{"formula": "gas-phase dissociative electron attachment e⁻ + La(NH2)(NEtMe)2 → La(NEtMe)2 + NH2⁻", "xc": "B2GP-PLYP-D3(BJ)//ωB97X-D3(BJ)", "remark": "not checked against measurements", "thermochemical threshold energy at 0 K [eV]": 3.36}
{"formula": "SiH2Cl2* dissociation to SiH2Cl* + Cl* on the Ni/Si termination of NiSi(111), Cp-precovered at 1.9 nm⁻²", "case": "1.54 nm² cell", "xc": "RPBE//rev-vdW-DF2", "remark": "not checked against measurements; an adsorbed state may be short-lived", "reaction energy (each species adsorbed separately) [eV]": -1.38}
{"formula": "reaction SiF4(g) + SiH2Cl2(g) → SiHCl2SiF3(g) + HF(g)", "xc": "CCSD(T)//ωB97X-D3(BJ)", "remark": "not checked against measurements", "activation enthalpy at 298 K (from separated reactants, singlet path) [kJ/mol]": 323.8}
{"formula": "amorphous ternary oxide containing indium and gallium in a mole ratio of 1 to 2", "case": "In atom (bonded to 6 O; to 5 O without the defect; 3.89 Å from the defect) at an O vacancy (charge +2; the missing O was bonded to 3 In and 1 Ga; nearest metals In at 2.3 Å, In at 2.3 Å, Ga at 2.5 Å, In at 2.9 Å and Ga at 3.6 Å)", "xc": "DFT-r2SCAN", "remark": "such values missed their lab check, which had only other elements; a learned potential made the glass; includes a lasting rearrangement of the glass", "quadrupole coupling C_Q of ¹¹⁵In [MHz]": 219, "field-gradient asymmetry η": 0.29}